Crystal  Symmetry  Case  Method  Highest spin magnetic moment among all atomic sites [μ_B]
tetragonal NiRb<sub>2</sub>Cl<sub>5</sub>(1 0 0) surface  No. 107  thickness t = 14.1 Å  r2SCAN+rVV10  0.865